Simulation summary

1. pristine Si(100) with tilted dimers in a p(2×2) arrangement, reaction Ge2H6 → GeH3* + GeH3*, 1.18 nm² cell: optB88-vdW//r2SCAN+rVV10 (remark: r2SCAN+rVV10 missed its lab check on barriers; a lower path may exist) transition-state energy relative to the adsorbed state 0.63 eV, TS energy relative to separated reactants -0.13 eV